Simulation summary

- Si–H oxidation in Si(SiH₃)₂F–H (Si cluster model) by CH3CO3H(aq), 3 further explicit waters, etchant at 1 mol/L, multistep oxidation: ωB97M-V/SMD//B3LYP-D4 (remark: this method missed its lab check) Eel(reactant complex) − Eel(separated reactants) -31.8 kJ/mol, ΔE_elec of TS1 (Si–O formation, 2 H transfers) vs. separated reactants -11.5 kJ/mol, ΔE_elec of the intermediate (adduct) vs. separated reactants -17.7 kJ/mol, electronic energy of the second transition state relative to the separated reactants (H-O forms, Si-H breaks, O-O breaks and H transfer) 32.7 kJ/mol, electronic energy of the post-reaction complex with respect to the separated reactants -484.7 kJ/mol
- In–O bond-breaking reaction with two HF in aqueous etching of In₂O₃, modeled by the In(OH)₂(H₂O)-OIn(OH)₂(H₂O) cluster, 3 further explicit waters, etchant at 1 mol/L, its parts already together, a path on which the metal first binds the new group: ωB97M-V/SMD//B3LYP-D4 (remark: this method missed its lab check; includes the metal's uptake of water; the metal may hold too few waters; forms with a further bridge, which can be much lower, were left out) Eel(reactant complex) − Eel(separated reactants) -164.1 kJ/mol, electronic energy change from the isolated reactants to the first TS (indium–fluorine bond formation and hydrogen transfer) -135.9 kJ/mol, ΔEel of the intermediate vs. separated reactants (scissile bond intact, new non-aqua ligand on the metal) -202.2 kJ/mol, electronic energy of the second saddle point (In-O breaking) relative to the separated-reactant asymptote -152.8 kJ/mol, electronic energy of the post-reaction complex with respect to the separated reactants -170.2 kJ/mol